First-principles data

At the r²SCAN level, Zr₂BeSi (space group P2₁/m, monoclinic) shows a mean atomic volume of 17.0 Å³ per atom. At the a hydrogen-like model (on r²SCAN's band mass) level, the point defect Si(Se) in SnGe₄Te₄Se (space group R3m, rhombohedral) (remark: a hydrogen-like estimate) shows an acceptor charge transition level referenced to the VBM of 0.00 eV and a deepest defect transition level, from the nearer of the VBM and CBM of 0.00 eV. At the r²SCAN, against HSE06's band edges level, the point defect Hᵢ in Ag₆SiO₄(SO₄) (space group I4₁/amd, tetragonal) shows a formation energy of interstitial H⁺ with the Fermi level at the valence band maximum of 0.04 eV. According to r²SCAN, BaAg2GeTe4 (space group I222) has a calculated density of 5.86 g/cm³, a ΔE vs. competing phases of 10 meV per atom, an E_coh of 3.21 eV atom⁻¹ and a DOS(EF) of 0.04 per eV per atom. According to LDA, YIrSi (space group Pnma, orthorhombic) has a modulus of rigidity (G) of 79 GPa and a Young's modulus E of 204 GPa. According to r²SCAN, Mo₂NiP (space group P2₁/m, monoclinic) has a calculated density of 8.82 g/cm³, a ΔE vs. competing phases of 129 meV per atom, an E_coh of 5.13 eV atom⁻¹ and a DOS(EF) of 0.61 per eV per atom. At the r²SCAN level, an isolated W impurity in ScHf₃N (space group Pmn2₁, orthorhombic) shows a W solution enthalpy of 1.05 eV, a W solution enthalpy at saturation of 1.30 eV and a ΔV_rel(W) of -9.0 Å³. At the r²SCAN level, LiNi2Ru2CuSi2 (space group P-4m2) shows a bulk modulus K of 214 GPa. At the r²SCAN+U level, CaHoV₂O₆ (space group Pc, monoclinic) shows a bulk modulus K of 195 GPa. According to HSE, La₁₅BiMo₈O₄₈ (space group Cm, monoclinic) has a mean atomic volume of 16.1 Å³ per atom. At the r²SCAN level, Y₂Si₃ (space group Imm2, orthorhombic) shows a mean atomic volume of 21.5 Å³ per atom. According to r²SCAN, Ba₂ScIrO₆ (space group Fm3̄m, cubic) has a mean atomic volume of 13.5 Å³ per atom. According to RPBE, the (111) facet of TmPt₂Cu (space group P4/mmm, tetragonal) (remark: on (111), next to Pt) has an E_ads(dissociated H₂, adjacent fragments, RPBE) of -0.68 eV. According to r²SCAN+rVV10, MgTe (space group F4̄3m, cubic) has a modulus of rigidity (G) of 13 GPa and a Young's modulus E of 35 GPa. According to r²SCANh, olivine-type Mg₂SnSe₄ has a calculated Eg of 2.51 eV. At the r²SCAN level, the (311̄) facet of Sr₂ZnTeO₆ (space group C2/m, monoclinic) shows a surface energy of 1.15 J m⁻². According to GGA-PBEsol, Li2RhGa (space group F-43m) has a bulk modulus K of 91 GPa. According to r²SCANh, c-TiS₂ has a magnetic moment of 0.00 Bohr magnetons per atom. According to r²SCAN+rVV10, Rb2CuTaTe4 (space group Fddd) has an E_form of -0.75 eV atom⁻¹. According to r²SCAN, AuTl₂Sn₃ (space group Cm, monoclinic) has a calculated Eg of 0.00 eV. According to r²SCAN, SmMn₆Ge₆ (space group P6/mmm, hexagonal) has an E_form of -0.27 eV atom⁻¹. At the r²SCAN level, the (001) surface of V3PdCu (space group I4mm) (remark: on the Pd side of (001), with the saddle 0.90 eV below the gas) shows a r²SCAN barrier height Eb for dissociative chemisorption of gaseous O₂ of 0.00 eV. According to HSE, BaCuSe₂ (space group P2₁/c, monoclinic) has a calculated Eg of 1.32 eV. At the r²SCAN+rVV10 level, the (210) facet of Li₂CdSb (space group Fm3̄m, cubic) (remark: perhaps lowered by a distortion) shows a surface energy of 0.57 J m⁻². According to r²SCAN+rVV10, Rb2Ag2HfSe4 (space group C222) has a mean atomic volume of 29.4 Å³ per atom. According to RPBE, the (010) facet of La₄P₃Se (space group Cmmm, orthorhombic) has a RPBE E_ads(N₂, molecular) of -0.08 eV. According to r²SCAN+rVV10, the (100) surface of Gd3MgO (space group Pm-3m) has a surface energy of 1.12 J m⁻². At the r²SCAN level, the (0001) facet of anti-CdI2-type Ta₂C shows a surface energy of 3.13 J m⁻². According to r²SCAN, the neutral point defect V(O) in olivine-type LiNiAsO₄ (O-rich) has a ΔEf of 2.56 eV. At the r²SCAN+U level, angelellite (Fe4O3(AsO4)2) (space group P-1) shows a formation energy of the most stable exchange antisite pair of 2.14 eV. According to r²SCAN, Zr₃InN (space group Pm3̄m, cubic) has a calculated density of 7.29 g/cm³, a ΔE vs. competing phases of 98 meV per atom, an E_coh of 5.81 eV atom⁻¹ and a DOS(EF) of 0.81 per eV per atom. According to r²SCAN, the (101̄2) facet of Ta₂GeC (space group P6₃/mmc, hexagonal) has a work function Φ of 4.02 eV.